| formula | system | method | remark | result |
|---|---|---|---|---|
| atomic Si adsorbed on Si-terminated TaSi2(10-12) | - | r²SCAN+rVV10//rev-vdW-DF2 | the same calculation in rev-vdW-DF2 missed its lab check | E_form using SiH4 gas and H2 gas as references -0.26 eV |
| gaseous SiH(OH)2 | name: hydridodihydroxosilicon | r²SCAN-D4//ωB97X-D3(BJ) | not checked against measurements | vertical IE 8.19 eV; AIE 6.99 eV; vertical EA 0.26 eV; adiabatic electron affinity 0.92 eV; anion VDE 1.64 eV |